Task: estimate the r2SCAN+rVV10 result for H2O on bare Si(111)-(2×2) featuring adatoms and rest atoms (coverage 0.65 per nm², intact) (remark: this method missed its lab check).
Answer: energy of adsorption, negative when adsorption is favorable -0.36 eV

Q: What does HSE06 on r2SCAN+rVV10 geometries give for rock-salt Al0.67Sc0.33N with 12.5% of the cations replaced by Be and 4.17% of the N atoms removed for charge neutrality (stress-free, one quasi-random Al26Sc16Be6N46 cell) (remark: this method missed its lab check)?
A: The theoretical electronic band gap (counting any defect levels) is 2.73 eV.

Q: What does LAK on r2SCAN geometries give for an In atom (bonded to 5 O; 2.67 Å from the defect) at an O vacancy holding two H (charge +2; as one H on metal and a hydroxyl; the missing O was bonded to 2 In and 1 Ga; nearest metals Ga at 1.8 Å, In at 2.4 Å, Zn at 2.9 Å, In at 3.0 Å and In at 3.7 Å) in a-InGaZnO4 obtained at a quenching rate of 270 K ps⁻¹ (remark: such values missed their lab check, which had only other elements; a learned potential made the glass; the sign means little, as η is near 1)?
A: The C_Q(¹¹⁵In) is 162 MHz.

Task: estimate the HISS result for an O vacancy near the interface of amorphous SiO2 on amorphous InGaZnO4 (model 2) (5.7 Å into the amorphous SiO2 from interface 2) (remark: one site in one model; a metastable level in HSE06; the same calculation in HSE06 missed its lab check).
Answer: (+2/+1) charge transition level above the VBM of amorphous InGaZnO4 3.35 eV and (+1/0) charge transition level above the VBM of amorphous InGaZnO4 2.80 eV

Q: What does rev-vdW-DF2 give for the reaction SiHCl3* → SiCl3* + H* on W(110) (remark: not checked against measurements)?
A: The surface reaction energy ΔE, each adsorbate in its own cell is -2.19 eV.

Task: estimate the HSE06 on r2SCAN geometries result for a Ga atom (bonded to 5 O at 1.85 to 2.09 Å) in amorphous mixed oxide of indium, gallium and zinc in the atomic proportions 10:1:1 (defect-free, quenched sample 4) (remark: such values missed their lab check; a learned potential made the glass).
Answer: quadrupole interaction constant C_Q of the ⁷¹Ga nucleus 11.7 MHz

Task: estimate the r2SCAN meta-GGA result for a free-standing 0.73 nm diameter [0001] nanowire of Os in P63/mmc (13 atoms per repeat) (remark: this method missed its lab check on elements' work functions; magnetic here, unlike the bulk, perhaps spuriously).
Answer: work function Φ 4.73 eV

Task: estimate the ωB97X-D3(BJ) result for gaseous MoCl(NCMe)⁺ (quintet, cation of: (acetonitrile)chloromolybdenum).
Answer: zero-point energy E_ZP 1.314 eV, smallest harmonic wavenumber 46 cm⁻¹ and maximum harmonic vibrational wavenumber 3172 cm⁻¹

Task: estimate the transition-state theory on optB88-vdW//r2SCAN+rVV10 result for the reaction Ru(tmm)(CO)3 → Ru(tmm)(CO)2* + CO (Ru(tmm)(CO)3 = tricarbonyl(trimethylenemethane)ruthenium) at a full inhibitor layer of butyltrihydroxysilane (bound by Si(nBu)(OH)3 → SiC4H11O3* + H*; 2.8 per nm²) on methylated amorphous SiO2 as a model for SiOCH, with 2.8 Si–CH3 nm⁻² and 1.4 OH nm⁻² (1.45 nm² cell, gas at 10 Pa) (remark: not checked against measurements; a surface atom is drawn up, over an unknown barrier; an unconfirmed saddle; one patch of a glass that a learned potential made; the slab may have a lower form; with estimated vibrations).
Answer: log₁₀ of the net reaction rate per surface site (s⁻¹) at 150 °C, side reactions ignored -15.8, log₁₀ of the net reaction rate per surface site (s⁻¹) at 250 °C, side reactions ignored -12.9 and log₁₀ of the net reaction rate per surface site (s⁻¹) at 350 °C, side reactions ignored -10.9

Task: estimate the rev-vdW-DF2 result for the Langmuir–Hinshelwood step EtCp_ad + O_ad → cyclo[C(CHCH3)CHCHCHCH]_ad + OH_ad on Co(0001) (remark: this method missed its lab check).
Answer: E_a relative to separately adsorbed reactants 1.13 eV

Task: estimate the RPBE ΔSCF on r2SCAN+rVV10 geometries result for a surface Ru atom (bonded to 9 Ru, and to C of the adsorbate; 0.1 Å above the adsorbate-free surface's top heavy atom; one of 2 alike) beside the adsorbed product of the step Co(C5H5)(CO)* → Co(C5H5)* + CO* (earlier: CoCp(CO)2 dissociates at its bond to CO) on bare (0001)-oriented ruthenium surface (coverage 0.99 per nm²) (remark: its lab check passed, but had no case like this; not fully relaxed in its magnetic state; may be in another magnetic state; the product may have lower forms).
Answer: E_B(Ru 3d5/2) (E_F = 0, calibrated to one experimental line) 279.93 eV and Ru 3d5/2 chemical shift referenced to the substrate's own Ru 3d5/2 line -0.07 eV

Task: estimate the r2SCAN meta-GGA result for Cr_Rh at the (110) APB in rhodium aluminide in Pm-3m, #221 (with a shift of 1/2[1-11], after sliding sideways from the ideal structure).
Answer: Q_Bader(Cr), site nearest the fault plane 0.24 e, nearest-neighbor distance of Cr on the site nearest the fault plane 2.646 Å, Bader charge on Cr in the bulk-like region far from the fault 0.11 e, shortest bond length of Cr in the bulk-like region away from the fault 2.624 Å and ΔV_rel at a site remote from the fault plane 2.0 Å^3

Task: estimate the B3LYP-D4/C-PCM result for the second transition state in the aqueous cleavage of the B-N bond of B(OH)2-NHBH2 (a cluster model of boron nitride) by HF2⁻ (3 further explicit waters, etchant at 1 mol/L, associative path; at this point: H transfer).
Answer: B(central)–N(leaving) bond length 1.587 Å and magnitude of the unstable-mode frequency 680 cm⁻¹

Q: What does r2SCAN-D4//ωB97X-D3(BJ) give for gas-phase FeBr(CO)⁺ production via e⁻ + FeBr(CO)2 → FeBr(CO)⁺ + CO + 2e⁻ (remark: not checked against measurements; a ground state's spin is unsure)?
A: The thermodynamic threshold (T = 0 K) is 9.59 eV.

Q: What does LAK on r2SCAN geometries give for Ce-doped SnO2 (P42/mnm, 3.12% of Sn sites substituted, 8.6×10²⁰ cm⁻³) (periodic array of neutral dopants, at the undoped r2SCAN lattice, no spin-orbit coupling) (remark: not checked against measurements)?
A: The E_V(doped) − E_V(undoped) with the host cores aligned is -0.008 eV, the valence-band-edge spectral weight after doping is 99 %, the percentage contribution of cerium to the valence band maximum (VBM) is 0.0 %, the ΔE_CBM (doped minus undoped, host cores aligned) is 0.179 eV, the spectral weight P_Km(k) of the conduction band edge state is 92 % and the cerium character of the conduction band edge is 0.2 %.

Task: estimate the TASK on r2SCAN+rVV10 geometries result for W-site-doped 2H-WS2 (P63/mmc) with an atomic ratio V/(W + V) of 2% (3.7×10²⁰ cm⁻³) (bulk layered crystal, periodic array of neutral dopants, at the undoped r2SCAN+rVV10 lattice, no spin-orbit coupling) (remark: not checked against measurements).
Answer: E_V(doped) − E_V(undoped) with the host cores aligned 0.058 eV, valence-band-edge spectral weight after doping 97 %, percentage contribution of vanadium to the valence band maximum (VBM) 5.0 %, ΔE_CBM (doped minus undoped, host cores aligned) 0.019 eV, spectral weight P_Km(k) of the conduction band edge state 99 % and vanadium character of the conduction band edge 2.3 %

Task: estimate the transition-state theory on optB88-vdW//r2SCAN+rVV10 result for the reaction [CH2O3S]H* + RuO4 → [CH2O3S]ORuO2(OH)* at a full inhibitor layer of methanesulfonic acid (bound by MeSO3H + NH2* → CH3SO3* + NH3; 3.4 per nm²) on amorphous Si3N4 with 4.3 NH2 and 4.3 NH per 100 Å² of surface (1.16 nm² cell, gas at 10 Pa) (remark: not checked against measurements; an unconfirmed saddle; its edge-sharing tetrahedra may be unusually reactive; one patch of a glass that a learned potential made; the slab has a lower form; with estimated vibrations).
Answer: log₁₀ of the net reaction rate per surface site (s⁻¹) at 150 °C, side reactions ignored -13.8, log₁₀ of the net reaction rate per surface site (s⁻¹) at 250 °C, side reactions ignored -11.1 and log₁₀ of the net reaction rate per surface site (s⁻¹) at 350 °C, side reactions ignored -9.4

Q: What does r2SCAN+rVV10 give for monolayer MoS2 sandwiched between two WS2 monolayers with the bottom-to-top stacking sequence AbA CaC AcA (sites lettered from the bottom, anions in capitals, strained to a common lattice) (remark: not checked against measurements)?
A: The vacuum-aligned VBM at Γ (upper-side vacuum) is -5.480 eV, the VBM weight on layer 1 from the bottom is 33 %, the VBM weight on layer 2 from the bottom is 48 %, the VBM weight on layer 3 from the bottom is 19 %, the conduction band edge at K with respect to the vacuum level above the slab is -4.363 eV and the proportion of the conduction-band-edge state localised in layer 1 from the bottom is 0.00 %.

Task: estimate the DFT (PBEsol) result for vanadium (V, which isn't a vacancy) on Ti's site in alpha-Ti in P63/mmc (remark: this method missed its lab check).
Answer: trace of the relaxation volume tensor -3.7 Å^3, strain derivative of the formation energy under tensile biaxial strain in the (001) plane 38 meV/% and strain derivative of the defect formation energy under uniaxial tension along [100] 11 meV/%

Task: estimate the r2SCAN with a full core hole result for an O atom (neighbours Ga at 1.85 Å (which has 5 O), In at 2.01 Å (5 O), In at 2.25 Å (6 O)) in amorphous In-Ga mixed oxide with a molar In-to-Ga ratio of 1:1 (defect-free, quenched sample 1, 1 eV broadening, energy scale calibrated to ZnO's measured peak) (remark: such values missed their lab check; a learned potential made the glass).
Answer: oxygen K-edge XAS onset (0.25 Mb cross-section threshold) 531.44 eV, O K-edge absorption centroid position in the 528–548 eV window 538.50 eV, O K-edge XAS peak position (1st of 5 peaks) 534.1 eV, O K-edge XAS peak position (peak 2 of 5) 536.3 eV, O K-edge XAS peak energy E_peak (3rd of 5) 538.9 eV and O K-edge NEXAFS peak position (4th of 5) 541.1 eV

Task: estimate the r2SCAN+rVV10 result for wurtzite AlN alloyed with La at 8.33% of the cation sites ((0001) film at 0% biaxial strain, one quasi-random Al44La4N48 cell, single domain) (remark: this method missed its lab check).
Answer: effective thin-film piezoelectric coefficient d33,f (substrate-clamped, along the surface normal) 4.46 pm/V

Q: What does HSE06 on r2SCAN geometries give for an O atom (neighbours In at 2.09 Å (which has 5 O), In at 2.15 Å (6 O), In at 2.36 Å (5 O), In at 2.41 Å (5 O); 3.05 Å from the defect) at an O vacancy (charge +1; the missing O was bonded to 2 In and 2 Zn; nearest metals In at 2.0 Å, Zn at 2.0 Å, In at 2.5 Å, Zn at 2.7 Å and Zn at 3.1 Å) in amorphous In-Ga-Zn oxide (In:Ga:Zn = 5:1:6) (remark: a learned potential made the glass; it may ionize in a larger cell; this form is never the stable one in HSE06)?
A: The s contribution to the local spin moment in the PAW sphere is 0.012 electrons and the p-electron spin moment of the atom within its PAW sphere is 0.031 electrons.

Q: What does r2SCAN-D4//ωB97X-D3(BJ) give for gaseous GeMe2(NMe2) (name: (dimethylamido)dimethylgermanium) (remark: not checked against measurements)?
A: The vertical IE is 6.56 eV, the AIE is 5.78 eV, the EA (vertical) is 0.48 eV, the adiabatic electron affinity is 1.18 eV and the anion VDE is 1.99 eV.

Task: estimate the PBEsol + Landauer transport result for Mn at the fcc Cu Σ13(431)[-111] STGB (substituting for Cu, 3.07 solute atoms per nm²) (remark: the same calculation in r2SCAN missed its lab check on pure metals' clean boundaries; the functionals differ widely on the added resistance; what a magnetic solute adds depends strongly on the functional; may not be converged).
Answer: excess specific resistance relative to the clean boundary 0.083 fΩ m², specific resistance 0.224 fΩ m², average reflection probability R 20.6 % and Landauer–Büttiker conductance per unit area 0.9196 ×10¹⁵ S/m²